{"formula": "Ca-La-Ni-Ga compound CaLa2Ni4Ga2", "sg": "C2/m", "case": "+1.5% shear, axes [001] and [010]", "xc": "MACE-MPA-0 (machine-learned potential)", "strain-induced change in total energy [meV per atom]": 0.334, "τ [GPa]": 0.369}
{"formula": "FePt2Ni", "sg": "P4/mmm", "xc": "MACE-MPA-0 (machine-learned potential)", "average volume per atom [Å^3/atom]": 13.8}